First-principles data

* ScPd4Au3 [I4/mmm], (100)-oriented surface, film thickness 8.2 Å: HSE06 hybrid DFT computed energy gap 0.00 eV
* LiBa4Sb3O12 [Im-3m], Y substituting for Ba, 1 in 8: r2SCAN meta-GGA lattice parameter a 8.250 Å, average distance from the impurity site to the 12 nearest atoms 2.816 Å, change in average atomic volume 0.390 %
* B4TeSe3S4 [P1]: r2SCAN+D3(BJ) enthalpy of formation -0.25 eV atom⁻¹
* Nb2VC2, slab model of the (001) surface, ca. 11 Å thick, in the ordered crystal's own setting, outermost V sites occupied by W: HSE06 hybrid DFT electron work function 3.41 eV
* ScHfN [P3m1], neutral hafnium-on-scandium antisite defect, 27-atom cell, chemical potentials of the pure elements: r2SCAN-L (remark: doubtful: it includes the strain energy of another functional's geometry) formation energy 0.02 eV
* Pt2Cu3 [C2/m]: HSE06 hybrid DFT mean density of states in a window of roughly ±0.4 eV centred on E_F 0.335 states/eV per atom
* Ag2CdGeS4 [Pna21], tin atom occupying a germanium lattice site, 1-in-4 replacement: HSE06 hybrid DFT ΔE_sub 0.00 eV
* Nb3Ru4Cu [I4/mmm], (100) surface, 6.6 Å film: GGA-PBEsol electron work function 4.73 eV
* PtAl4Si [R-3m], (10-10)-oriented surface, film thickness 7.3 Å: optB88-vdW electron work function 4.55 eV
* Zr4AuGaN2 [P-6m2], (11-20)-oriented surface, film thickness 4.9 Å: r2SCAN meta-GGA mean density of states in a window of roughly ±0.2 eV centred on E_F 0.606 states/eV per atom
* WRu2Si [P4/mmm]: DFT-LDA mean density of states in a window of roughly ±0.2 eV centred on E_F 0.570 states/eV per atom, mean Fermi speed 5.328 10⁵ m/s
* Mo3Se3I [R-3], neutral iodine-on-molybdenum antisite defect, cell size N_atoms = 28: r2SCAN+SOC mean density of states in a window of roughly ±0.4 eV centred on E_F 0.375 states/eV per atom